Formula  System  Theory  Remark  Result
the gas-phase ion-pair formation e⁻ + W(O)H2 → WH2⁺ (rearranged) + O⁻ + e⁻  -  B2GP-PLYP-D3(BJ)//ωB97X-D3(BJ)  not checked against measurements  thermodynamic threshold energy at 0 K 14.72 eV
monoclinic ZrO2  ruthenium on the zirconium site (Ru_Zr), net spin 1 μB at charge -3 and 0 μB at charge -4, in a metastable form at charge -4  hybrid DFT (HSE06)  one charge is never the lowest (negative U); it has rearranged away from the named sites; the host also self-traps holes; such values missed their lab check  emission bandwidth at 0 K for hole capture by a center of charge -4 0.45 eV
gas-phase dissociative electron attachment e⁻ + GaCl(NEtMe) → GaCl⁻ + NEtMe  -  CCSD(T)//ωB97X-D3(BJ)  not checked against measurements  thermodynamic threshold energy at 0 K 0.71 eV
gaseous Ir(NH2)  name: amidoiridium  ωB97M-V without VV10//ωB97X-D3(BJ)  not checked against measurements  isotropic static electronic polarizability 8.54 Å³
gas-phase reaction MnCp(CO)2(NH3) → MnCp(CO)2 + NH3  -  PBE0-D3(BJ)  -  reactant Mn-N distance to the leaving group 2.073 Å; total Wiberg-Mayer bond index to the leaving ligand 0.38; reciprocal of the compliance constant of the bond that breaks 136 N/m; Σq_Bader over the atoms of the leaving ligand, reactant state 0.13 e; De (frozen fragment geometries) 151 kJ mol⁻¹
the gas-phase dissociative ionization e⁻ + 2-C4F8 → CF3CFCCF3 + F⁺ + 2 e⁻  parent molecule: (E)-octafluoro-2-butene  B2GP-PLYP-D3(BJ)//ωB97X-D3(BJ)  this method's mean absolute error is over its lab check's limit  thermodynamic threshold energy at 0 K 22.38 eV
MoBr adsorbed on the Si-terminated (112) surface of tetragonal MoSi2  -  optB88-vdW//rev-vdW-DF2  the same calculation in rev-vdW-DF2 missed its lab check  formation energy (reference species: Mo(s), HBr(g), H2(g)) -1.61 eV
gas-phase reaction In(NHMe)3 → In(NHMe)2 + NHMe  -  a collision-limit estimate on ωB97M-V//PBE0-D3(BJ)  not checked against measurements  upper limit of log10 k∞ (k∞ in s⁻¹) at 200 °C -9.7; upper limit of log10 k∞ (k∞ in s⁻¹) at 300 °C -4.7; upper limit of log10 k∞ (k∞ in s⁻¹) at 400 °C -1.1